DFT results

Compound, Case, Functional, Remark, Longitudinal sound speed along c at open circuit [km/s]
wurtzite ZnO with Cd on 25% of the cation sites, "stress-free, one quasi-random Zn36Cd12O48 cell", r2SCAN+rVV10, not checked against measurements, 5.82